First-principles data

When tetragonal In8PtCa2 (P4/mmm) is calculated with DFT (r2SCAN), the occupation n_5d per Pt atom is 9.0, the DOS-weighted average of E − E_F over occupied Pt 5d states is -3.76 eV, the occupation n_5s per In atom is 1.2, the DOS-weighted average of E − E_F over occupied In 5s states is -5.42 eV, the occupation n_5p per In atom is 2.1 and the DOS-weighted average of E − E_F over occupied In 5p states is -3.09 eV. When rhombohedral VBi2AgO6 (R3) is calculated with DFT (r2SCAN), the occupation n_4d per Ag atom is 9.8, the silver 4d band centre (filled states only, valence band top at zero) is -1.93 eV, the occupation n_6s per Bi atom is 1.7, the bismuth 6s band centre (filled states only, valence band top at zero) is -8.61 eV, the occupation n_6p per Bi atom is 1.3 and the bismuth 6p band centre (filled states only, valence band top at zero) is -4.26 eV. When monoclinic InAu4Ba (C2/m) is calculated with DFT (r2SCAN), the occupation n_5p per Ba atom is 6.0, the DOS-weighted average of E − E_F over occupied Ba 5p states is -13.77 eV, the occupation n_5d per Au atom is 9.7, the DOS-weighted average of E − E_F over occupied Au 5d states is -4.42 eV, the occupation n_5s per In atom is 1.5 and the DOS-weighted average of E − E_F over occupied In 5s states is -5.49 eV. When tetragonal CdTl2SiS4 (I-42m) is calculated with r2SCAN+rVV10, the occupation n_3p per S atom is 4.7 and the sulfur 3p band centre (filled states only, valence band top at zero) is -2.36 eV.